Computed values

formula & case & theory & reaction barrier measured from the adsorbed reactant [eV] & reverse activation energy relative to the separately adsorbed products [eV] \\
\hline
step HCOOH* → CHOH* + O* on DMPD-precovered Ru(10-15) (1.2 DMPD/nm²) & 1.69 nm² cell, dmpd: 2,4-dimethylpentadienyl & RPBE//rev-vdW-DF2 & 0.82 & 1.53 \\